* a Se vacancy with added 2 H near the interface of amorphous HfO2 on monolayer WSe2, 1.6 Å into the monolayer WSe2 from interface 1: HSE06+D3(BJ) (remark: one site in one model; shallow levels aren't counted) q_stable at EF = EV(monolayer WSe2) 2 e, most stable charge state for EF at the CBM of single-layer WSe2 -1 e
* Se vacancy near the interface of h-BN on monolayer WSe2, distance 1.6 Å from interface 2 into the WSe2 monolayer, site bonded to 3 W atoms: r²SCAN+rVV10 (remark: one site in one model; shallow levels aren't counted) q_stable at EF = EV(monolayer WSe2) 0.00 e, most stable charge state for EF at the CBM of single-layer WSe2 -1 e